DFT results

K₂O₆TiW [Amm2, No. 38], Cl on the O site (next to 1 W), sublattice concentration 1/18; revPBE (remark: doubtful: it includes the strain energy of another functional's geometry); substitution energy: 1.7 eV
CoNiSi₄ [P4/mmm, No. 123], Pt on the Ni site, sublattice concentration 1/4; AM05 (remark: doubtful: it includes the strain energy of another functional's geometry); substitution energy: 0.4 eV
CHf₂N₃Zr₂ [R3̄m, No. 166], B on the N site (next to 3 Hf and 3 Zr), sublattice concentration 1/12; DFT-PBE; substitution energy: 2.2 eV
muriate of potash [Pm3̄m, No. 221], Cs on the K site, sublattice concentration 1/16; MACE-MPA-0 (machine-learned potential); substitution energy: 0.1 eV
silver(I) nitrite [Imm2, No. 44], Si on the N site, sublattice concentration 1/8; DFT-r2SCAN (remark: doubtful: it includes the strain energy of another functional's geometry); substitution energy: -3.0 eV
AgCl₂Li [I4₁/amd, No. 141], K on the Ag site, sublattice concentration 1/8; DFT (LDA); substitution energy: -2.7 eV
GaP [R3m], Zn substituting for Ga, under +1.6% of biaxial strain in the (111) plane, 1 in 16; DFT (LDA); substitution energy: 0.8 eV
CdAl2O4 [I41/amd], Cu substituting for Cd, 1 in 4; DFT-r2SCAN (remark: doubtful: it includes the strain energy of another functional's geometry); substitution energy: 1.4 eV
hafnium zirconate [Cmmm, No. 65], In on the Zr site, sublattice concentration 1/4; PET-OMat-S (machine-learned potential); substitution energy: 7.5 eV
AlGaIn₂N₆Sc₂ [Pmm2, No. 25], Cd on the In site (site 2 of 2), sublattice concentration 1/4; DFT-PBE; substitution energy: 1.6 eV
KLaO₆Ru₂ [Amm2, No. 38], Sb on the Ru site, sublattice concentration 1/6; SevenNet-0 (machine-learned potential); substitution energy: -1.4 eV
zinc-blende copper monobromide, Ni on the Cu site, sublattice concentration 1/16; PET-OMat-S (machine-learned potential); substitution energy: 0.9 eV
AsGa₂In₃P₄ [Cm, No. 8], Te on the P site (site 2 of 4), sublattice concentration 1/12; PW91 (remark: doubtful: it includes the strain energy of another functional's geometry); substitution energy: 0.3 eV
copper indium oxide [C2/m, No. 12], Cd on the Cu site, 1-in-9 doping, with +0.75% equibiaxial strain parallel to (112̄0); DFT (LDA) (remark: doubtful: it includes the strain energy of another functional's geometry); substitution energy: 0.0 eV
Ca₄GeN₄ [P2₁/c, No. 14], Sb on the Ge site, sublattice concentration 1/4; DFT-r2SCAN (remark: doubtful: it includes the strain energy of another functional's geometry); substitution energy: 2.4 eV
HfO₈Si₂Sn [I4̄m2, No. 119], Al on the Si site (site 1 of 2), sublattice concentration 1/6; MACE-MPA-0 (machine-learned potential); substitution energy: 1.3 eV
Mo₂NbS₈W [Pmm2, No. 25], Sb on the Mo site (site 1 of 2), sublattice concentration 1/4; rev-vdW-DF2; substitution energy: 4.7 eV
PdPtSi [I4̄m2, No. 119], Co on the Pt site, sublattice concentration 1/8; MACE-MPA-0 (machine-learned potential); substitution energy: 1.1 eV
C₅Si₃Ta₂ [Cm, No. 8], As on the C site (site 2 of 5), sublattice concentration 1/15; DFT-PBE; substitution energy: 0.2 eV
WZrS2Te2 [P-6m2], As substituting for Te, 1 in 8; SevenNet-0 (machine-learned potential) (remark: doubtful: it includes the strain energy of another functional's geometry); substitution energy: 0.3 eV
HfTiO4 [I-4m2], Zr substituting for Hf, 1 in 5; PET-OMat-S+D3(BJ) (machine-learned potential); substitution energy: 0.4 eV
B₂K₃Nb₃O₁₂ [P31m, No. 157], Ba on the K site, sublattice concentration 1/6; TPSS (remark: doubtful: it includes the strain energy of another functional's geometry); substitution energy: -2.0 eV
Se₄TaW [P6̄m2, No. 187], P on the Se site (next to 3 W), 1-in-16 doping, with +0.5% equibiaxial strain parallel to (0001); DFT-PBE (remark: doubtful: it includes the strain energy of another functional's geometry); substitution energy: 1.2 eV
CdSe₂Sn [P4/mmm, No. 123], In on the Cd site, sublattice concentration 1/8; DFT-PBEsol; substitution energy: 0.0 eV